DFT (PBE) run on hydrogen in rhodium with 2000 ppm added iridium under an applied −1.5 GPa at 150 °C (remark: positive pressure is hydrostatic tension) finished: migration barrier ΔE_m = 0.493 eV, binding energy E_b of the trap site = -0.0128 eV
VASP (PBEsol) run on H in W with 10 ppm vacancies at 480 °C finished: migration barrier ΔE_m = 0.151 eV, binding energy E_b of the trap site = 1.34 eV, log₁₀[K_S,app/(mol m⁻³ Pa^−½)] = -1.46, log₁₀[Φ/(mol m⁻¹ s⁻¹ Pa^(−1/2))] = -14.14
Our DFT code (LDA) run on deuterium in palladium containing 1000 ppm vacancies at 300 °C and +0.8 GPa (remark: positive pressure is hydrostatic tension) finished: migration barrier ΔE_m = 0.292 eV, binding energy E_b of the trap site = 0.200 eV, base-10 logarithm of the apparent diffusion coefficient D_app in m² s⁻¹ = -9.421